| Compound | Symmetry | System | Theory | Remark | Result |
|---|---|---|---|---|---|
| zirconium nitride | #225 | K atom occupying a Zr lattice site | DFT-r2SCAN | - | Bader charge of K 0.61 e; magnetic moment of K 0 μB; relaxation volume 6.3 Å³; shortest K-N distance 2.45 Å |
| titanium disilicide | #63 | K atom occupying a Ti lattice site | DFT-r2SCAN | - | Bader charge of K 0.43 e; magnetic moment of K 0 μB; relaxation volume 17.6 Å³; shortest K-Si distance 2.67 Å; shortest K-Ti distance 3.29 Å |
| scandium trialuminide | #221 | K atom occupying a Sc lattice site | DFT-r2SCAN | - | Bader charge of K 0.44 e; magnetic moment of K 0 μB; relaxation volume 13.8 Å³; shortest K-Al distance 2.95 Å |
| additional potassium atom in the amorphous W2C matrix | - | largest interstitial voids as initial sites, relaxed, arithmetic mean over sites | DFT-r2SCAN | a learned potential made the glass | Bader charge of K (at rest) 0.55 e; Bader volume of K (at rest) 13.2 Å³; magnetic moment of K (at rest) 0 μB; distance from K to its nearest atom (at rest) 2.46 Å |